## ordered Ga₀.₂Al₀.₈Sb (Cm, monoclinic), point defect Si(Sb) (next to 2 Al and 2 Ga), 1 in 15
r²SCAN results
lattice parameter along the a axis: 7.492 angstrom
b-axis lattice constant: 21.75 angstrom
cell length c: 4.330 angstrom
⟨d⟩ from the doped site to its 4 NNs: 2.446 angstrom
change in average atomic volume: -1.755 %

## Al4HfZrC5 (Cm)
GGA-PBE results
lattice parameter along the a axis: 5.787 angstrom
b-axis lattice constant: 3.341 angstrom
cell length c: 13.82 angstrom

## PdNiGeSi (P2₁/m, monoclinic)
GGA-PBEsol results
lattice parameter along the a axis: 5.406 angstrom
b-axis lattice constant: 3.428 angstrom
cell length c: 5.997 angstrom
volumetric mass density: 7.946 g/cm³
average nearest-neighbor distance: 2.359 angstrom
conventional unit-cell parameter β: 90.35 deg

## HfZrVN3 (P3m1)
GGA-PBE results
remark: doubtful
lattice parameter along the a axis: 3.163 angstrom
cell length c: 7.553 angstrom
volumetric mass density: 9.200 g/cm³
average nearest-neighbor distance: 2.190 angstrom
shortest interatomic distance: 2.126 angstrom

## HfTiTaN₃ (P3m1, trigonal)
LDA results
lattice parameter along the a axis: 3.068 angstrom
cell length c: 7.492 angstrom
volumetric mass density: 12.21 g/cm³
average nearest-neighbor distance: 2.152 angstrom
shortest interatomic distance: 2.115 angstrom

## La₂IrAgSb₂ (R3m, rhombohedral)
GGA-PBE results
lattice parameter along the a axis: 4.748 angstrom
cell length c: 25.79 angstrom

## ordered Hf₀.₅Zr₀.₅N (P-6m2, hexagonal)
r²SCAN results
lattice parameter along the a axis: 3.160 angstrom
cell length c: 21.81 angstrom

## 4H-ZnS, point defect Au(Zn) (site 1 of 2), 6.25% Au
GGA-PBEsol results
lattice parameter along the a axis: 3.785 angstrom
cell length c: 12.49 angstrom
⟨d⟩ from the doped site to its 4 NNs: 2.421 angstrom
change in average atomic volume: 0.679 %

## SbBN₂ (P-3m1, trigonal)
rev-vdW-DF2 results
lattice parameter along the a axis: 2.861 angstrom
cell length c: 15.84 angstrom

## α-Ti₃C₂Si, point defect Al(Si), 1 in 8
GGA-PBEsol results
lattice parameter along the a axis: 3.044 angstrom
cell length c: 17.68 angstrom
⟨d⟩ from the doped site to its 6 NNs: 2.740 angstrom
change in average atomic volume: 0.654 %

## Ga2AsN (Cm)
GGA-PBEsol results
lattice parameter along the a axis: 6.218 angstrom
b-axis lattice constant: 10.68 angstrom
cell length c: 5.832 angstrom
volumetric mass density: 5.872 g/cm³
average nearest-neighbor distance: 2.085 angstrom
conventional unit-cell parameter β: 90.08 deg

## ordered Sn₀.₅Ge₀.₂₅Si₀.₂₅O₂ (Cmmm, orthorhombic), point defect Sb(Sn), 1 in 4
r²SCAN results
lattice parameter along the a axis: 6.396 angstrom
b-axis lattice constant: 6.502 angstrom
cell length c: 6.042 angstrom
⟨d⟩ from the doped site to its 6 NNs: 2.058 angstrom
change in average atomic volume: 1.739 %